Calculated properties

detailed balance with unit sticking on optB88-vdW//rev-vdW-DF2 predicts that TiCpCl3 adsorbed on Al-terminated Al3Ti(110) (remark: the same calculation in rev-vdW-DF2 missed its lab check on binding energies) has a log10 k$_{des}$ (s⁻¹) at 200 °C of 6.1, a log10 k$_{des}$ (s⁻¹) at 300 °C of 7.9 and a log10 k$_{des}$ (s⁻¹) at 400 °C of 9.1.

rev-vdW-DF2 predicts that the CNC(CH3)NC* fragmentation step giving CH3CNC* + CN* on an Rh(111) slab has a nitrogen-carbon distance in the activated complex (bond being broken) of 2.01 Å, a magnitude of the imaginary vibrational wavenumber at the saddle point, slab kept rigid of 365 cm^-1, a transition-state net Bader charge of the adsorbate of -0.81 e and a zero-point vibrational energy correction to the forward reaction barrier of -0.10 eV.

r²SCAN on r²SCAN+rVV10 geometries predicts that one Ne atom in amorphous Nb2O5 (remark: not checked against measurements; a learned potential made the glass; in some cells the top is approximate, as no saddle converged) has an activation energy for permeation, from the gas phase to the top of the easiest path through the glass (median of 5 cells) of 0.95 eV and a migration barrier from the lowest-energy site to the highest saddle point on the most favorable path through the glass, median across 5 simulation cells of 1.01 eV.

ωB97X-D3(BJ) gives the transition state for the gas-phase ligand-exchange reaction SiH(CH$_3$)$_3$ + SiH$_2$Cl$_2$ → SiCl(CH$_3$)$_3$ + SiH$_3$Cl (singlet PES) a modulus of the imaginary frequency ω‡ of 177 cm^-1, a Si···Si separation in the additional bonding interaction between the two reactants of 2.96 Å, a Mayer bond order for the extra Si-Si bond linking the two reactants of 0.18 and a Σq_Hirshfeld (atoms of reactant 1) of 0.21 e.

r²SCAN+rVV10 predicts that the band of the bend of OH bonded to two Al (mixed with the bend of OH bonded to two Al and Hf; the 2nd highest in wavenumber of 3 such; one mode per cell) at the reacting site after the step O-H* + Hf(OMe)4 → O-Hf(OMe)3* + MeOH on hydroxylated α-Al$_2$O$_3$(0001) slab bearing 15.3 bridging OH per square nanometer of surface (slab model with a cell area of 1.4 nm²) (remark: such values missed their lab check in r2SCAN+rVV10; the product may have lower forms) has an ω$_{harm}$ of 1058 cm^-1 and a harmonic wavenumber ν̃ of the deuterated analogue (D instead of H) of 791 cm^-1.

ωB97M-V//PBE0-D3(BJ) gives the gas-phase reaction Sn(OiPr)4 → Sn(OH)(OiPr)3 + propene (remark: not checked against measurements) a reaction enthalpy at 298 K of 65.5 kJ mol⁻¹, a Gibbs free energy change of the reaction at 298 K and 1 bar of 4 kJ mol⁻¹, a Gibbs free energy change of the reaction at 500 K and 1 bar of -41 kJ mol⁻¹ and a Gibbs free energy change of the reaction at 700 K and 1 bar of -85 kJ mol⁻¹.

PBE0-D3(BJ)//ωB97X-D3(BJ) predicts that the dissociative attachment of a free electron to CoOBr$_2$ (gas phase, products CoOBr⁻ and Br) (remark: not checked against measurements) has a thermodynamic threshold energy at 0 K of -1.40 eV.

rev-vdW-DF2 predicts that H adatom on a freestanding GaS monolayer (remark: the same atoms are lower as another defect; such values missed their lab check) has a charge-state transition level (+/−) referenced to the VBM of 1.54 eV, a charge-state transition level (+/−) under the CBM of 0.89 eV and a vacuum-referenced (+1/-1) charge transition level of -4.90 eV.

ωB97M-V//ωB97X-D3(BJ) gives the gas-phase dissociation Co(CO)2(NO)(N2) → Co(CO)2(NO) + N2 (remark: not checked against measurements; spin-contaminated) a D_0 of 0.45 eV.

rev-vdW-DF2 predicts that SiO* + * → O* + Si* on Ru(10$\bar{1}$5), with * a surface site (remark: not checked against measurements) has a reaction energy relative to isolated adsorbed species, without coadsorbate interactions of -0.22 eV.

harmonic transition-state theory on RPBE//rev-vdW-DF2 gives the reaction SiCl2F2* → SiCl2F* + F* on Si-terminated TaSi2(10-12) (remark: the saddle is mainly another motion than the bond's breaking; the reactant is unbound in this method, so this means little) a log10 of the forward rate coefficient in s⁻¹ at 200 °C of 2.7, a log10 of the forward rate coefficient in s⁻¹ at 300 °C of 4.3 and a log10 of the forward rate coefficient in s⁻¹ at 400 °C of 5.4.

harmonic transition-state theory on RPBE//rev-vdW-DF2 gives the reaction CH3CO* → CH3C* + O* on Cu(111) a log10 of the forward rate coefficient in s⁻¹ at 200 °C of -8.4, a log10 of the forward rate coefficient in s⁻¹ at 300 °C of -4.8, a log10 of the forward rate coefficient in s⁻¹ at 400 °C of -2.3 and a log10(k$_{rev}$/s⁻¹) at 300 °C, per site at unit coverages of 5.1.

transition-state theory on PBE0-D3(BJ) predicts that the gas-phase reaction LuEt3 → LuHEt2 + C2H4 (remark: not checked against measurements; the saddle lies below the separated products) has a log10 k$_{uni}$ (s⁻¹) in the high-pressure limit at 200 °C of 3.6, a log10 k$_{uni}$ (s⁻¹) in the high-pressure limit at 300 °C of 5.2 and a log10 k$_{uni}$ (s⁻¹) in the high-pressure limit at 400 °C of 6.4.

HSE06 (partly with r²SCAN force constants) + T-matrix and Boltzmann transport gives Pt on Si's site in β-Si3N4 [P63/m] (charge -4, Pt relaxed off the site, no free-carrier scattering, averaged over directions) (remark: the same calculation in r2SCAN missed its lab check on dopants that give free carriers; the defect's scattering is probably a little low; this method makes the pure crystal's conductivity far too high) a lattice heat conductivity for 1 × 10¹⁷ defects per cubic centimetre at 300 K of 202 W m-1 K-1, a κ$_{ph}$ (T = 300 K, n$_{def}$ = 1 × 10¹⁸ cm⁻³) of 187 W m-1 K-1, a phonon contribution to the thermal conductivity at 300 K with 1 × 10¹⁹ defects per cm³ of 124 W m-1 K-1 and a 300 K lattice thermal conductivity at a defect density of 1E20 cm-3 of 43.0 W m-1 K-1.

r²SCAN+rVV10 predicts that the band of the Hf-O stretch of OH bonded to two Hf (mixed with the skeletal bend at Hf bonded to three Cl and three O; one mode per cell) at the reacting site after the step O-H* + HfCl4 → O-HfCl3* + HCl on OH-covered monoclinic HfO$_2$($\bar{1}$11) (2.3 terminal OH nm⁻², 2.3 bridging OH nm⁻²) (slab model with a cell area of 1.3 nm²) (remark: not checked against measurements; the product may have lower forms; less sure, as it couples to atoms that were held) has a per-cell infrared absorption intensity for light polarized normal to the surface of 4.7 km/mol.

HSE06 on r²SCAN geometries gives an In atom (neighbours O at 2.16, 2.16, 2.20, 2.23, 2.27 and 2.27 Å; nearest metal In at 3.12 Å; 5.22 Å from the defect) at an O vacancy (charge +1; the missing O was bonded to 4 In; nearest metals In at 2.1 Å, In at 2.1 Å, In at 2.4 Å, In at 2.4 Å and Ga at 3.8 Å) in non-crystalline In-Ga oxide of metal composition In:Ga = 2:1 (remark: a learned potential made the glass; it may ionize in a larger cell) a spin-up minus spin-down s-electron count in the atomic PAW sphere of 0.002 electrons, a p component of the local spin magnetization in the PAW sphere of 0.001 electrons and an on-site d spin population (PAW sphere) of 0.000 electrons.